[r2SCAN+rVV10] NiAu₄S₃ (Pm, #6): density = 10.75 g cm⁻³, E_compound − E_competing phases = 43 meV per atom, E_coh per atom = 3.83 eV per atom, N(E_F) = 0.17 per eV per atom
[PBEsol] CaFeN (P4₂/mmc, #131): density = 4.12 g cm⁻³, E_compound − E_competing phases = 73 meV per atom, N(E_F) = 0.63 per eV per atom
[r2SCAN] BaVSe₄ (P1̄, #2): density = 5.33 g cm⁻³, E_compound − E_competing phases = 5 meV per atom, E_coh per atom = 4.04 eV per atom, N(E_F) = 0.14 per eV per atom
[r2SCAN] La₃CuO₅ (P2₁/m, #11): density = 6.11 g cm⁻³, E_compound − E_competing phases = 34 meV per atom, E_coh per atom = 6.45 eV per atom
[r2SCAN+rVV10] CuGaGeP3 (P21/c): density = 4.36 g cm⁻³, E_compound − E_competing phases = 74 meV per atom, E_coh per atom = 3.84 eV per atom
[r2SCAN] GdCu₃O₃ (P2/c, #13): density = 6.74 g cm⁻³, E_compound − E_competing phases = 40 meV per atom, E_coh per atom = 5.08 eV per atom
[r2SCAN] NaSmUO₅ (P1̄, #2): density = 6.87 g cm⁻³
[r2SCAN] CrB-type yttrium monosilicide (Cmcm, #63): density = 4.47 g cm⁻³, E_coh per atom = 5.29 eV per atom, N(E_F) = 0.476 per eV per atom; vs expt.: density 4.515 g/cm³ (X-ray)
[r2SCAN] AgNbF₆ (Fm3̄m, #225): density = 3.19 g cm⁻³, E_compound − E_competing phases = 16 meV per atom, E_coh per atom = 4.67 eV per atom
[r2SCAN] NbMoSn₂ (Pmm2, #25): density = 8.47 g cm⁻³, E_compound − E_competing phases = 111 meV per atom, E_coh per atom = 4.63 eV per atom, N(E_F) = 0.50 per eV per atom
[r2SCAN] Ba3Sn3N4 (I4mm): density = 5.36 g cm⁻³, E_compound − E_competing phases = 174 meV per atom, E_coh per atom = 3.95 eV per atom, N(E_F) = 0.44 per eV per atom
[r2SCAN] LuFe2GeC (Cmcm): density = 9.04 g cm⁻³, E_coh per atom = 5.39 eV per atom, N(E_F) = 0.261 per eV per atom
[r2SCAN+rVV10] Ni₃Te₄ (C2/m, #12): density = 8.13 g cm⁻³, E_compound − E_competing phases = 19 meV per atom, E_coh per atom = 3.75 eV per atom, N(E_F) = 0.53 per eV per atom
[r2SCAN+rVV10] GeV₂S₅ (R3̄m, #166): density = 3.75 g cm⁻³, E_compound − E_competing phases = 143 meV per atom, E_coh per atom = 4.46 eV per atom
[r2SCAN] TaBeB (P4₂mc, #105): density = 11.26 g cm⁻³, E_compound − E_competing phases = -82 meV per atom, E_coh per atom = 6.71 eV per atom, N(E_F) = 0.04 per eV per atom
[r2SCAN] Nb4P3 (I-43d): density = 7.03 g cm⁻³, E_compound − E_competing phases = 132 meV per atom, E_coh per atom = 6.03 eV per atom, N(E_F) = 0.45 per eV per atom